DFT results

When a surface O atom (bonded to 3 Y, and to Al of the adsorbate; 0.3 Å below the adsorbate-free surface's top heavy atom) beside the adsorbed product of the step O-H* + AlMe3 → O-AlMe2* + CH4 on hydroxylated bixbyite Y2O3(111), with 3.1 bridging OH per nm² (coverage 0.52 per nm²) is calculated with r2SCAN+rVV10 (remark: the product may have lower forms), the shortest O–Y bond length is 2.27 angstrom, the longest O-Y bond distance is 2.42 angstrom and the r(O_surf–Al_ads) is 1.79 angstrom.